* CrCo [Pnma]: DFT (PBEsol) DOS near EF (about ±0.2 eV) 1.167 states/eV per atom
* ScHfAl₄ [F-43m, cubic]: MN12-L DOS near EF (about ±0.2 eV) 0.305 states/eV per atom
* Pd2NiSn4 [R-3m]: rMS-RPBEl DOS near EF (about ±0.2 eV) 0.362 states/eV per atom
* PtNi₂CuAl₄ [P4mm, tetragonal]: hybrid DFT (HSE06) DOS near EF (about ±0.2 eV) 0.241 states/eV per atom, aggregate Young's modulus Y (VRH) 170.5 GPa, elastic constant C11 203.8 GPa, elastic constant C12 127.3 GPa, elastic constant C13 144.6 GPa, elastic constant C33 197.1 GPa
* Cu₂STe [I-42d, tetragonal]: hybrid DFT (HSE06) DOS near EF (about ±0.2 eV) 0.522 states/eV per atom
* EuPt [P63/mmc]: DFT (LDA) DOS near EF (about ±0.2 eV) 3.904 states/eV per atom, mean magnitude of the group velocity on the Fermi surface 0.608 10⁵ m/s, electron spin polarization in an energy window around EF 90.54 %, largest single-site spin moment (m_max) 6.617 Bohr magnetons
* LaSc₃As₄ [Cmmm, orthorhombic], lattice fixed to that of LaY₃As₄: DFT (r2SCAN) DOS near EF (about ±0.2 eV) 0.080 states/eV per atom
* Ni3N [P6322]: DFT (LDA) DOS near EF (about ±0.2 eV) 0.571 states/eV per atom
* Fe₃Mo [Pm-3n, cubic]: PBEsol+SOC (remark: doubtful) DOS near EF (about ±0.2 eV) 0.556 states/eV per atom, largest single-site spin moment (m_max) 2.086 Bohr magnetons, magnitude of the largest atomic orbital magnetic moment 0.064 Bohr magnetons
* Y2Ni4In3 [P-3m1]: DFT (PBEsol) DOS near EF (about ±0.2 eV) 0.641 states/eV per atom
* Y₂Ni₃ [Cmce, orthorhombic]: DFT (PBEsol) DOS near EF (about ±0.2 eV) 0.725 states/eV per atom, G_VRH 29.69 GPa, aggregate Young's modulus Y (VRH) 81.73 GPa, VRH Poisson's ratio 0.376, aggregate compressional wave velocity VP 4.635 km s⁻¹, transverse acoustic velocity vT in polycrystalline form 2.063 km s⁻¹
* Ta₂Au [Fmmm, orthorhombic]: hybrid DFT (HSE06) DOS near EF (about ±0.2 eV) 0.474 states/eV per atom, mean magnitude of the group velocity on the Fermi surface 6.576 10⁵ m/s